## lutetium manganese nickel oxide (LuMn<sub>3</sub>Ni<sub>4</sub>O<sub>12</sub>) (space group Im-3, no. 204)
PBE+U results
formation energy from the elements: -1.71 eV/atom

## GaBN<sub>2</sub> (space group P3m1, no. 156)
MACE-MPA-0 (machine-learned potential) results
formation energy from the elements: -0.47 eV/atom

## Ga<sub>5</sub>NP<sub>3</sub>As (space group Cm, no. 8)
DFT (PBE) results
formation energy from the elements: -0.30 eV/atom

## AlGa<sub>5</sub>N<sub>2</sub>P<sub>4</sub> (space group Cm, no. 8)
MACE-MPA-0 (machine-learned potential) results
formation energy from the elements: -0.34 eV/atom